Calculated properties

With PET-OMat-S (machine-learned potential), we obtain for Ir$_{3}$Ni$_{3}$GeSi$_{2}$ [P$\bar{6}$] ((0001)-plane biaxial strain: -1.5%) a total energy per atom referenced to zero strain of 4.130 meV per atom and an average in-plane stress (tensile positive) of -3.622 GPa.
Calculations on 4H-SiC [P63mc] (+1.5% biaxial strain in the (0001) plane) with vdW-DF-C09 yield a total energy per atom referenced to zero strain of 8.512 meV per atom and an average in-plane stress (tensile positive) of 8.248 GPa.
With GGA-PBE, we obtain for PdAu$_{2}$In$_{3}$ [R3m] ((0001)-plane biaxial strain: +1.5%) (remark: doubtful) a total energy per atom referenced to zero strain of 2.672 meV per atom.
Calculations on Nb$_{2}$WMo [P2/m] ((100)-plane biaxial strain: -3.6%) with PET-OMat-S (machine-learned potential) yield a total energy per atom referenced to zero strain of 33.05 meV per atom and an average in-plane stress (tensile positive) of -9.593 GPa.
With DFT-LDA, we obtain for orthorhombic NiSi [Pnma] ((010)-plane biaxial strain: -0.8%) (remark: doubtful) a total energy per atom referenced to zero strain of 0.958 meV per atom.
With MACE-MPA-0 (machine-learned potential), we obtain for Be2ZnCdO4 [Pm] (-0.5% uniaxial strain along [100]) a total energy per atom referenced to zero strain of 0.110 meV per atom and a uniaxial stress (tension positive) of -0.733 GPa.
Calculations on WO$_{3}$ [P4/nmm] ((001)-plane biaxial strain: +0.8%) with DFT-LDA yield a total energy per atom referenced to zero strain of 2.271 meV per atom and an average in-plane stress (tensile positive) of 3.957 GPa.
Calculations on ZrNb$_{7}$N$_{8}$ [C2/m] ((010)-plane biaxial strain: +2%, cell clamped out of plane) with PET-OMAD-S (machine-learned potential) yield a total energy per atom referenced to zero strain of 16.24 meV per atom and an average in-plane stress (tensile positive) of 11.50 GPa.
Calculations on RbFeF4 [P4/mmm] (+2% biaxial strain in the (001) plane) with PET-OMat-S (machine-learned potential) yield a total energy per atom referenced to zero strain of 5.506 meV per atom and an average in-plane stress (tensile positive) of 2.485 GPa.
With PET-MAD-S 1.6 (machine-learned potential), we obtain for Ba$_{2}$SnTiO$_{6}$ [Fm$\bar{3}$m] (-3% axial strain along [110] at fixed cross-section) a total energy per atom referenced to zero strain of 12.57 meV per atom and a uniaxial stress (tension positive) of -10.31 GPa.
Calculations on Cd$_{6}$TeS$_{3}$Se$_{2}$ [Cm] ((001)-plane biaxial strain: -1%) with GGA-PBE yield a total energy per atom referenced to zero strain of 1.121 meV per atom and an average in-plane stress (tensile positive) of -0.627 GPa.
With PBE+D3(BJ), we obtain for Ga$_{4}$SeS$_{3}$ [P3m1] ((0001)-plane biaxial strain: +3.6%) (remark: doubtful) a total energy per atom referenced to zero strain of 20.41 meV per atom.